Computed values

rev-vdW-DF2 predicts that the band of the bend of OH bonded to Si (mixed with the Si-O stretch of OH bonded to Si; motion of the slab's own bonds; the higher in wavenumber of 2 such; one mode per cell) at the reacting site before the step O-H* + O-Hf(NEtMe)3* → (O)2Hf(NEtMe)2* + HNEtMe (earlier: Hf(NEtMe)4 binds at O-H and loses NEtMe as HNEtMe) on SiO2 (amorphous, surface OH: 4.1 nm⁻²) (1.5 nm² surface cell) (remark: not checked against measurements; one small patch, and a learned potential made the glass) has an infrared intensity (per cell, field normal to the surface) of 1.2 km/mol.

rev-vdW-DF2 predicts that the band of the twist of SiH2 bonded to Ge and Si (mixed with the rock of SiH3 bonded to Si; one mode per cell) at the reacting site after the step Si2H6(g) → Si2H5* + H* (at two bonded surface atoms (bare Ge and bare Ge)) on Si(110) surface with all other sites capped by H (1.3 nm² surface cell) (remark: not checked against measurements; the product may have lower forms) has an infrared intensity (per cell, field normal to the surface) of 0.9 km/mol.